Simulation summary

CCSD(T)//PBE0-D3(BJ) run on the gas-phase reaction SiMe3(tBu) → SiHMe3 + Me2C=CH2 (remark: not checked against measurements) finished: activation enthalpy at 298 K (one step) = 380.7 kJ/mol
PW6B95-D3(BJ)//ωB97X-D3(BJ) run on gas-phase formation of SiHCl3 and H2 from SiH2Cl2 and HCl by protonolysis (remark: the same calculation in ωB97M-V missed its lab check on activation energies) finished: activation enthalpy at 298 K (from separated reactants, singlet path) = 145.1 kJ/mol
PW6B95-D3(BJ)//ωB97X-D3(BJ) (ωB97X-V for some structures) run on gas-phase reaction MoOF4 + SiH3OH → Mo(OSiH3)(OH)F4, second reactant: a molecular model of a lone silanol, in its smallest model; surface modeled: silica (remark: not checked against measurements) finished: activation enthalpy at 298 K (from separated reactants, singlet path) = 85.9 kJ/mol
CCSD(T)//ωB97X-D3(BJ) run on gas-phase formation of Zn(C2H5)(CH3O) and C2H6 from Zn(C2H5)2 and CH3OH by protonolysis (remark: the same calculation in ωB97M-V missed its lab check on activation energies; its basis overbinds saddles with such heavy atoms, so the barrier is probably too low) finished: activation enthalpy at 298 K (from separated reactants, singlet path) = 57.4 kJ/mol
PBE0-D3(BJ) run on gas-phase reaction TiCp2Cl2 + SiH4 → TiCp2HCl + SiH3Cl (remark: not checked against measurements) finished: activation enthalpy at 298 K (one step, from separated reactants) = 109.4 kJ/mol, activation entropy at 298 K and 1 bar (one step, from separated reactants) = -140 J/(mol K)
r²SCAN-D4//PBE0-D3(BJ) run on gas-phase reaction Y(NEtMe)3 + NH3 → Y(NH2)(NEtMe)2 + HNEtMe (remark: not checked against measurements; the saddle lies below the separated products; the reactants first form a complex; the barrier from the reactants' complex may be much higher) finished: activation enthalpy at 298 K (one step, from separated reactants) = -65.2 kJ/mol
ωB97M-V//ωB97X-D3(BJ) run on the gas-phase reaction HF + cyclo[OSiH2OSiH2OSiH2] → HOSiH2OSiH2OSiH2F, second reactant: a molecular model of a siloxane ring of three Si; surface modeled: silica (remark: not checked against measurements) finished: activation enthalpy at 298 K (from separated reactants, singlet path) = 62.1 kJ/mol
ωB97M(2)//PBE0-D3(BJ) run on the gas-phase reaction Hf(NHtBu)(NMe2)3 → Hf(NH2)(NMe2)3 + Me2C=CH2 (remark: not checked against measurements) finished: activation enthalpy at 298 K (one step) = 292.7 kJ/mol